First-principles data

According to r2SCAN+SOC, CB electrons in Sr3Si2B6O16 (P-1, no. 2) has a Seebeck coefficient at 600 K and a carrier concentration of 1e+18 cm⁻³ of -503 μV/K, a Seebeck coefficient at 600 K and a carrier concentration of 1e+19 cm⁻³ of -307 μV/K, a Seebeck coefficient at 600 K and a carrier concentration of 1e+20 cm⁻³ of -131 μV/K and a Seebeck coefficient at 600 K and a carrier concentration of 1e+21 cm⁻³ of -63 μV/K.

At the r2SCAN+SOC level, CB electrons in WZnO4 (C2/c, no. 15) shows a Seebeck coefficient at 600 K and a carrier concentration of 1e+18 cm⁻³ of -765 μV/K, a Seebeck coefficient at 600 K and a carrier concentration of 1e+19 cm⁻³ of -566 μV/K, a Seebeck coefficient at 600 K and a carrier concentration of 1e+20 cm⁻³ of -369 μV/K and a Seebeck coefficient at 600 K and a carrier concentration of 1e+21 cm⁻³ of -177 μV/K.

At the HSE06+SOC level, CB electrons in ZrHfO4 (P21, no. 4) shows a Seebeck coefficient at 600 K and a carrier concentration of 1e+18 cm⁻³ of -803 μV/K, a Seebeck coefficient at 600 K and a carrier concentration of 1e+19 cm⁻³ of -605 μV/K, a Seebeck coefficient at 600 K and a carrier concentration of 1e+20 cm⁻³ of -407 μV/K and a Seebeck coefficient at 600 K and a carrier concentration of 1e+21 cm⁻³ of -215 μV/K.

At the HSE06+SOC level, holes in α-ZrNI (Pmmn) shows a Seebeck coefficient at 600 K and a carrier concentration of 1e+18 cm⁻³ of 548 μV/K, a Seebeck coefficient at 600 K and a carrier concentration of 1e+19 cm⁻³ of 353 μV/K, a Seebeck coefficient at 600 K and a carrier concentration of 1e+20 cm⁻³ of 188 μV/K and a Seebeck coefficient at 600 K and a carrier concentration of 1e+21 cm⁻³ of 115 μV/K.